Li2MnSiO4 [I-42m, tetragonal] was studied in r2SCAN, where its D_calc equals 3.23 g cm⁻³, its formation energy with respect to competing phases equals 16 meV/atom and its cohesive energy equals 5.34 eV/atom.

manganese gold germanide (MnAuGe) [P4/nmm, tetragonal] was studied in r2SCAN, where its net magnetic moment μ equals 1.36 Bohr magnetons per atom.

Within the learned potential PET-OMATPES, at its own relaxed structure and not DFT's, Na2BaVO4F [I4/mcm, tetragonal] is found to have a MLIP-relaxed volume of 14.19 Å3/atom, a formation energy after relaxation with a machine-learned potential only of -2.839 eV/atom and a MLIP E_hull (MLIP-relaxed structure) of 17 meV/atom.

the Ti-Be compound Ti3Be5 [P4/mmm, tetragonal] was studied in r2SCAN, where its shear elastic modulus equals 96 GPa and its Young's modulus equals 227 GPa.